* SnAlAg₆ (P4/mmm): DFT (r2SCAN) shear modulus 25.2 GPa, Young's modulus 69.7 GPa, Poisson ratio 0.38, density 9.28 g/cm³, hydrostatic bulk modulus 96.7 GPa, universal anisotropy index 1.8
* Pt₂NiGe₄ (R3̄m): DFT (r2SCAN) shear modulus 41.0 GPa, Young's modulus 112 GPa, Poisson ratio 0.37, density 10.6 g/cm³, hydrostatic bulk modulus 140 GPa, universal anisotropy index 0.78
* IrGe2 (C2/m): DFT (r2SCAN) shear modulus 77.7 GPa, Young's modulus 201 GPa, Poisson ratio 0.29, density 11.4 g/cm³, hydrostatic bulk modulus 160 GPa, universal anisotropy index 0.60
* Ru4ZnSi3 (P4/mmm): DFT (r2SCAN) shear modulus 121 GPa, Young's modulus 314 GPa, Poisson ratio 0.30, density 9.20 g/cm³, hydrostatic bulk modulus 264 GPa, universal anisotropy index 0.13
* Y2FeCo3Si4 (P-4m2): DFT (r2SCAN) shear modulus 108 GPa, Young's modulus 264 GPa, Poisson ratio 0.22, density 5.98 g/cm³, hydrostatic bulk modulus 155 GPa, universal anisotropy index 0.14
* NiMgB₄ (Cmmm): DFT (r2SCAN) shear modulus 119 GPa, Young's modulus 296 GPa, Poisson ratio 0.25, density 4.05 g/cm³, hydrostatic bulk modulus 190 GPa, universal anisotropy index 0.72
* L21 AlMnAu₂: DFT (r2SCAN) shear modulus 25.1 GPa, Young's modulus 70.9 GPa, Poisson ratio 0.41, density 12.3 g/cm³, hydrostatic bulk modulus 134 GPa, universal anisotropy index 8.1
* Ca2Ga3Al5 (P-4m2): DFT (r2SCAN) shear modulus 27.6 GPa, Young's modulus 72.2 GPa, Poisson ratio 0.31, density 3.47 g/cm³, hydrostatic bulk modulus 61.6 GPa, universal anisotropy index 0.61
* Ca3PdGe3 (Cmcm): DFT (r2SCAN) shear modulus 38.1 GPa, Young's modulus 95.2 GPa, Poisson ratio 0.25, density 4.70 g/cm³, hydrostatic bulk modulus 63.3 GPa, universal anisotropy index 0.18
* RhLa₂N₃ (Immm): DFT (r2SCAN) shear modulus 82.9 GPa, Young's modulus 212 GPa, Poisson ratio 0.28, density 7.58 g/cm³, hydrostatic bulk modulus 151 GPa, universal anisotropy index 0.46
* Sr₃Bi₂ (tristrontium dibismuthide) (R3̄): r2SCAN+rVV10 shear modulus 18.2 GPa, Young's modulus 45.4 GPa, Poisson ratio 0.25, density 5.69 g/cm³, hydrostatic bulk modulus 29.6 GPa, universal anisotropy index 0.08
* LiReO₄ (lithium rhenate(VII)) (P1̄): DFT (r2SCAN) shear modulus 16.9 GPa, Young's modulus 42.5 GPa, Poisson ratio 0.26, density 4.95 g/cm³, hydrostatic bulk modulus 28.2 GPa, universal anisotropy index 0.34 [measured: density 4.81 g/cm³]